Computed values

formula, system, functional, remark, anion vertical detachment energy [eV]
gaseous TaOCl, name: chlorooxotantalum, B2GP-PLYP-D3(BJ)//ωB97X-D3(BJ), not checked against measurements, 1.91